DFT results

According to hybrid DFT (HSE06), ordered Cd₀.₇₅Zn₀.₂₅Pt [I4/mmm] has a mean atomic volume of 16 Å³/atom.
At the DFT (r2SCAN) level, cadmium copper oxide (CdCu₄O₅) [I4̄m2] shows a bulk modulus B0 of 124 GPa.